Simulation summary

Q: What does HISS give for interstitial O near the a-ZrO2/a-Al2O3 interface (located 5.5 Å inside the amorphous Al2O3 layer from interface 1, coordinated by 2 Al + 1 O at charge 0 and by 4 Al at charge -2, Fermi level set to the amorphous ZrO2 VBM, chemical potential from the O2 molecule) (remark: one site in one model; includes a wider rearrangement of the stack; not converged with the cell's size; not checked against measurements)?
A: The formation energy, charge state 0 is 1.33 eV.

Q: What does DFT-HSE06 give for a pair made of interstitial H and F incorporated on the O sublattice in alpha-quartz GeO2 [No. 152] (charge +1, spin 1/2, about C1 symmetry, nucleus: H with 1 O at 0.99 Å, part of the defect, 2.47 Å from the atom with the most spin) (remark: this charge is never the stable one)?
A: The ¹H isotropic hyperfine coupling constant is 9.12 MHz, the ¹H anisotropic hyperfine constant b (A∥ = a + 2b) is 4.35 MHz, the Voronoi atomic spin population ρ is 0.009 electrons, the local s-channel spin population (PAW-sphere projection) is 0.002 electrons and the p-projected spin magnetization within the atom's PAW sphere is 0.001 electrons.

Q: What does DFT-HSE06 give for a pair made of Hf incorporated on the Zr sublattice and Ge incorporated on the Zr sublattice in baddeleyite (ZrO2) (charge -1, spin 1/2, about C1 symmetry, nucleus: O with 3 Zr at 2.09 to 2.17 Å, 2.58 Å from the atom with the most spin) (remark: this charge is never the stable one)?
A: The p-projected spin magnetization within the atom's PAW sphere is 0.045 electrons.

Q: What does HISS give for a pair made of interstitial H and Mg incorporated on the Hf sublattice in monoclinic HfO2 (spin magnetic moments of 0 and 1 μB in charge states +1 and 0, respectively) (remark: one charge is never the lowest (negative U); from an extrapolated curve; such values missed their lab check)?
A: The ΔE_rel at q = +1, initial geometry q = 0 is 3.53 eV and the ΔE_rel at q = 0, initial geometry q = +1 is 4.76 eV.

Q: What does DFT-r2SCAN give for an O atom (neighbours Ga at 2.00 Å (which has 5 O), In at 2.03 Å (5 O), In at 2.22 Å (6 O); 2.71 Å from the defect) at an O vacancy (charge 0; the missing O was bonded to 2 In and 1 Ga; nearest metals In at 1.7 Å, Ga at 1.9 Å, In at 2.4 Å, In at 3.4 Å and In at 3.4 Å) in amorphous InGaO_x (In/Ga = 2/1) (remark: such values missed their lab check; a learned potential made the glass; it may ionize in a larger cell)?
A: The ¹⁷O C_Q is 5.29 MHz and the ηQ is 0.17.

Q: What does HISS give for Si incorporated on the Al sublattice in α-Al2O3 (spin state with total moment 1 μB for defect charge 0 and 0 μB for defect charge -1, metastable form of the defect at charge -1) (remark: one charge is never the lowest (negative U); this method missed its lab check)?
A: The E(0/-) - E_VBM is 7.69 eV and the E_CBM - E(0/-) is 1.76 eV.

Task: estimate the r2SCAN on HSE06 geometries result for Re incorporated on the Ga sublattice in monoclinic Ga2O3 (charge +1, spin 3/2, on the Ga site with 6 O at a mean 2.00 Å, about Cs symmetry, nucleus: O with 2 Ga at 1.85 Å and 1 Re at 2.00 Å, 2.0 Å from the atom with the most spin) (remark: in a test radical the isotropic part was over 25% off the all-electron value).
Answer: a_iso(¹⁷O) -5.38 MHz and A_dip(¹⁷O) (A∥ = A_iso + 2A_dip) -3.11 MHz

Q: What does r2SCAN on HSE06 geometries give for Mg on Si's site next to O on C's site in 4H-SiC [P63mc] (4H polytype, charge -1, spin 1/2, on the hexagonal site of C and the quasi-cubic site of Si, about Cs symmetry, nucleus: C with 4 Si at 1.88 to 1.89 Å, 4.45 Å from the atom with the most spin, mean of 2 alike) (remark: in a test radical the isotropic part was over 25% off the all-electron value)?
A: The ¹³C isotropic hyperfine parameter a_iso is 24.6 MHz and the anisotropic ¹³C HFC A_aniso (A∥ = A_iso + 2A_aniso) is 1.71 MHz.